DFT results

PBEsol, with the gap widened to HSE06's predicts that ZrS2 (P-3m1, no. 164) has an ε_∞ (scissor-corrected to the HSE06 gap) of 8.8 and a static dielectric constant with the band gap corrected to the HSE06 value of 38.2.

r2SCAN gives Be2GaC (R-3m, no. 166) a calculated band gap E_g of 0.00 eV.

r2SCAN+rVV10 predicts that Ba2Sr2AsPH2 (P21, no. 4) has a mass per unit volume of 4.34 g/cm3, an energy relative to the most stable decomposition products of 10 meV per atom and a crystal binding energy relative to isolated atoms of 3.55 eV atom⁻¹.

r2SCAN gives the (1 1 0) surface of CaHgSi (F-43m, no. 216) a surface energy per unit area of 0.52 J/m^2.

r2SCAN gives RuGaAl (P4/nmm) a total magnetic moment per atom of 0.00 μB/atom.

HSE06 gives Al2CS (I-42d, no. 122) (temperature: 300) a BTE-calculated κ_latt in the direction of easiest heat flow at 300 K (DFT-HSE06) of 67.26 W m-1 K-1, a direction-averaged LTC in the isotopically pure limit at 300 K (phonon BTE at the HSE06 level) of 63.70 W m-1 K-1, a relative weight of the four-phonon channel in the scattering of phonons that carry heat, from HSE06-based Boltzmann transport at 300 K of 5.2 %, a cutoff MFP giving half of the total lattice thermal conductivity at 300 K by the BTE with the HSE06 hybrid functional of 125.9 nm, an a-axis lattice thermal conductivity at 300 K (BTE, HSE06) of 60.30 W m-1 K-1 and a lattice thermal conductivity along the b axis at 300 K from the Boltzmann transport equation with HSE06 of 60.30 W m-1 K-1.

r2SCAN+rVV10 predicts that CuAsTeSe (Pmc21) has a ΔH_f of -0.09 eV atom⁻¹.

r2SCAN gives Dy6ReO12 (P21/c, no. 14) (remark: 4f moments left out) a highest magnetic moment on any atom of 0.42 Bohr magnetons, a saturation magnetization of 0.00 T and an E(lowest non-FM order) − E(FM) of -4 meV per magnetic atom.

r2SCAN+D4 gives the (1 0 1) surface of SbOF (P212121, no. 19) a surface energy per unit area of 0.21 J/m^2.

HSE06 predicts that RbPrS2 (R-3m, no. 166) (remark: 4f levels left out) has a calculated smallest direct band-gap energy E_g,dir of 3.57 eV.

r2SCAN predicts that Ni17BeGe6 (P4/nmm, no. 129) has a total magnetic moment per atom of 0.00 μB/atom.

r2SCAN predicts that CuCd2GaSe4 (I-42m) has a G of 21 GPa and a modulus of elasticity in tension of 56 GPa.

r2SCAN predicts that ZnIn2GeN4 (I-42m, no. 121) has a ΔH_f of -0.17 eV atom⁻¹.

r2SCAN predicts that Nd2Ti2O7 (P21, no. 4) has a mass per unit volume of 6.04 g/cm3 and an energy relative to the most stable decomposition products of -31 meV per atom. When Nd2Ti2O7 (P21/m) is measured, the density is 5850 kg/m³.

r2SCAN gives the (010) surface of CuInP4 (F222) (remark: may be polar) a surface energy per unit area of 0.91 J/m^2.

r2SCAN predicts that the (1 1 1) surface of Ba4Ta6O19 (I23, no. 197) has a surface energy per unit area of 1.01 J/m^2.

r2SCAN predicts that the (02-21) surface of Ti3NbB3O13 (R3, no. 146) has a surface energy per unit area of 0.67 J/m^2.

r2SCAN+rVV10 gives CrO2 (Pbcn, no. 60) a highest magnetic moment on any atom of 1.86 Bohr magnetons, a saturation magnetization of 0.84 T, a magnitude of the spin polarization at the Fermi level of 100 % and an E(lowest non-FM order) − E(FM) of 62 meV per magnetic atom. Measurements on CrO2 (P42/mnm) find a saturation magnetisation of 0.62 T (293 K).

r2SCAN gives SnO2 (C2/m, no. 12) a ΔH_f of -1.82 eV atom⁻¹. Measurements on SnO2 (rutile, P42/mnm) find a formation enthalpy of -138.8 kcal/mol.

r2SCAN predicts that Sc2MoTc3 (P63/mmc, no. 194) has a mass per unit volume of 7.76 g/cm3, an energy relative to the most stable decomposition products of -7 meV per atom, a crystal binding energy relative to isolated atoms of 5.67 eV atom⁻¹ and a total density of states (TDOS) at E_F of 0.71 per eV per atom.

r2SCAN gives Sr2AgO3 (Immm) a bulk modulus B_0 of 98 GPa.

r2SCAN+rVV10 predicts that K2MgTe2 (Ibam, no. 72) has a calculated Kane energy at the minimum direct band gap of 6.16 eV.

r2SCAN predicts that Co6Ni8CuGa (I4/mmm, no. 139) has a highest magnetic moment on any atom of 2.06 Bohr magnetons, a saturation magnetization of 1.10 T, a magnitude of the spin polarization at the Fermi level of 62 % and an E(lowest non-FM order) − E(FM) of 50 meV per magnetic atom.

PBEsol gives NiS (P213, no. 198) a total magnetic moment per atom of 0.00 μB/atom.